B6Cr2Th (Immm) by HSE06+SOC → undoped Seebeck coefficient (a, 300 K) 6 μV/K, undoped Seebeck coefficient (a, 600 K) 14 μV/K, undoped Seebeck coefficient (a, 900 K) 18 μV/K, undoped Seebeck coefficient (b, 300 K) 5 μV/K, undoped Seebeck coefficient (b, 600 K) 13 μV/K, undoped Seebeck coefficient (b, 900 K) 19 μV/K